{"formula": "intermetallic LaSn", "sg": "No. 221", "xc": "MACE-MPA-0 (machine-learned potential)", "remark": "doubtful: the cell is unstable against strain in DFT", "elastic stiffness coefficient c11 [GPa]": 9.68, "elastic stiffness coefficient c12 [GPa]": 50.60, "elastic stiffness coefficient c44 [GPa]": -1.00}
{"formula": "Co3PdSe4S4", "sg": "No. 12", "xc": "rVV10", "volume per atom [Å³/atom]": 18}
{"formula": "Ge2Bi2S5", "case": "2D sheet, using the Ge2Bi2Se5 cell parameters", "xc": "revTPSS", "mh* (harmonic average over directions) [m0]": 0.829}
{"formula": "InGa5P3Sb3", "sg": "No. 156", "xc": "HSE06 hybrid DFT", "remark": "doubtful: it includes the strain energy of another functional's geometry", "enthalpy of formation [eV atom⁻¹]": -0.2}
{"formula": "vanadium palladium gold sulfide (V2PdAuS4)", "sg": "No. 149", "case": "uniaxially strained by +1% along [0001]", "xc": "CHGNet 0.3.0 (machine-learned potential)", "volume per atom [Å³/atom]": 17}
{"formula": "magnesium nitride (Mg3N2)", "sg": "No. 194", "xc": "DFT (PBEsol)", "volume per atom [Å³/atom]": 13}
{"formula": "intermetallic Sc5IrIn4", "sg": "No. 123", "case": "+1% (001) biaxial strain", "xc": "LDA (VWN)", "theoretical band gap Eg [eV]": 0.0}
{"formula": "vanadium tungsten selenide (VW3Se8)", "sg": "No. 44", "xc": "WC", "electronic DOS in a window of about ±0.4 eV centered on the Fermi energy [states/eV per atom]": 0.308}